Computed values

compound; symmetry; system; theory; remark; result
Be3Sb2P4; R-3m; -; r2SCAN+rVV10; -; formation energy 0.08 eV per atom
ThMn2AlGe; I4mm; -; r²SCAN; -; formation energy -0.44 eV per atom
MnGeTeO6; P321; -; r2SCAN+U+rVV10; -; "magnetisation 0.00 T; lead of parallel spins over the best other order -9 meV per magnetic atom"
FeSc2TaS6; I-4m2; -; r2SCAN+rVV10; the magnetic order is undecided; "largest atomic moment 3.48 μB; magnetisation 0.00 T; size of the spin polarisation at Fermi level 0.00 %"
Cd2CoO4; Fd-3m; -; r2SCAN+U; -; net magnetic moment 0.00 μB per atom
Sr2LaScO5; P4/mmm; -; r²SCAN; -; net magnetic moment 0.00 μB per atom
SrLaAlTiO6; F-43m; -; HSE06; -; net magnetic moment 0.00 μB per atom
Sc3Fe2; P4132; -; r²SCAN; -; "density 4.43 g/cm³; energy above competing phases 177 meV/atom; cohesive energy 4.20 eV/atom; states at Fermi level 1.02 per eV per atom"
orthorhombic platinum monogermanide; -; (011)-oriented surface; r²SCAN; -; work function 4.80 eV
TiV2C3; C2/m; -; PBEsol with the coupling to phonons; -; Sommerfeld coefficient γ 10.22 mJ/(mol K²)
manganese(II,III) oxide (Mn3O4); I41/amd; -; a study of an altermagnet's splitting in HSE06 (with r2SCAN+U's k-mesh correction); from a coarse k-mesh; mean altermagnetic splitting in HSE06 0.037 eV
GaV2O6; Cm; -; DFT (HSE06); -; band gap of the HSE06 run from which G0W0 starts 1.87 eV
HfTi2N4; Pnma; -; r²SCAN; -; "density 7.66 g/cm³; energy above competing phases 76 meV/atom; cohesive energy 6.67 eV/atom"
Sr3V2MoGe3; Pmmn; -; r²SCAN; -; "density 5.23 g/cm³; energy above competing phases 99 meV/atom; cohesive energy 4.00 eV/atom; states at Fermi level 0.59 per eV per atom"
Zn3InGaN4; Cmc21; -; r²SCAN; -; volume 12.4 Å³ per atom
ScAlSe3; Pnma; NM calculation; r2SCAN+rVV10; -; calculated least direct gap 1.39 eV
Sr2La2O5; P-3m1; -; r²SCAN; -; "density 5.77 g/cm³; energy above competing phases 30 meV/atom; cohesive energy 6.19 eV/atom"
Na2S4O6·2H2O; C2; -; the RPA on the volume (on PBEsol's orbitals); -; volume by the RPA 13.35 Å³ per atom
TiTcO4; C2/m; -; r2SCAN+U; not an altermagnet; "spin polarisation of a current along its best direction 0.00 %; largest altermagnetic splitting 0.00 eV; mean altermagnetic splitting 0.000 eV"
CuFeInO4; Cm; -; r2SCAN+U; -; formation energy -1.49 eV per atom
Cu5ScO4; Pbcn; -; r²SCAN; -; volume 12.0 Å³ per atom
Cu2RhIrRe2S8; I-42m; (101)-oriented surface; r²SCAN; may be polar; surface energy 1.00 J/m²
K3Mg3Mn2Zn7SbP8; Cm; -; r²SCAN; -; volume 21.4 Å³ per atom
AlSiCN; P3m1; -; r²SCAN; -; volume 10.4 Å³ per atom